DFT results

* monoclinic HfO2 (P21/c), Ba on Hf's site next to a vacancy of O: r2SCAN binding energy of the complex (> 0 is attractive) for (Ba$_{Hf}$-Vac$_{O}$)$^{0}$ formed from Ba$_{Hf}^{2-}$ + Vac$_{O}^{2+}$ 3.03 eV, binding energy of the complex (> 0 is attractive) for (Ba$_{Hf}$-Vac$_{O}$)$^{-}$ formed from Ba$_{Hf}^{2-}$ + Vac$_{O}^{+}$ 1.98 eV, binding energy of the complex (> 0 is attractive) for (Ba$_{Hf}$-Vac$_{O}$)$^{2-}$ formed from Ba$_{Hf}^{2-}$ + Vac$_{O}^{0}$ 0.85 eV, binding energy of the complex (> 0 is attractive) for (Ba$_{Hf}$-Vac$_{O}$)$^{3-}$ formed from Ba$_{Hf}^{2-}$ + Vac$_{O}^{-}$ 0.61 eV